First-principles data

At the DFT-PBEsol level, TlSbF4 (C2) shows a ΔHf of -2.13 eV/atom.

According to WC, HfZrN (P3m1) has a density of states within about 0.2 eV of the Fermi energy of 0.927 states/eV per atom and an average electron speed at the Fermi level of 2.708 10⁵ m/s.